Calculated properties

amorphous In-Ga-O with In:Ga = 1:2, O atom (bonded to 2 In and 1 Ga; 2.36 Å from the defect) at interstitial H (charge -1; as a hydroxyl; nearest metals Ga at 2.3 Å, In at 2.5 Å, In at 2.5 Å, In at 2.8 Å and Ga at 3.1 Å)
functional: r²SCAN
remark: such values missed their lab check; a learned potential made the glass; metals trap two of the electrons, and in HSE06 such forms are almost never as stable as charge +1; includes a lasting rearrangement of the glass
¹⁷O quadrupolar coupling constant C_Q: 4.83 MHz
asymmetry parameter of the nuclear quadrupole interaction: 0.09

amorphous InGaZnO4 (a-InGaZnO4), O atom (bonded to 1 In, 1 Ga and 1 Zn; 3.82 Å from the defect) at an O vacancy holding one H (charge -1; as H on metal; the missing O was bonded to 3 In and 1 Zn; nearest metals In at 2.1 Å, In at 2.1 Å, In at 2.4 Å, Zn at 2.4 Å and Zn at 3.0 Å)
functional: HSE06 on r2SCAN geometries
remark: such values missed their lab check; a learned potential made the glass; it may ionize in a larger cell; metals trap two of the electrons, and in HSE06 such forms are almost never as stable as charge +1
¹⁷O quadrupolar coupling constant C_Q: -3.76 MHz